compound & space group & functional & remark & E_form [eV atom⁻¹] \\
\hline
RhPdCaP2 & I-4m2 & LDA & - & -0.96 \\
Al2In2PAs3 & P3m1 & HSE06 & doubtful: it includes the strain energy of another functional's geometry & -0.46 \\
ZnPtLa & P-6m2 & HSE06 & doubtful: it includes the strain energy of another functional's geometry & -0.94 \\
AgBS2 & C2/c & MS1 & doubtful: it includes the strain energy of another functional's geometry & -0.29 \\